A two-dimensional structure of In3TeSeS [Cm] (2-layer) was studied in PBE+D3(BJ), where its mean NN distance equals 2.644 Å, its thickness between the outermost atoms equals 14.44 Å and its mean interlayer d-spacing equals 8.532 Å.